* O7 Y2 Zr2 (space group P1): r²SCAN bulk modulus 152 GPa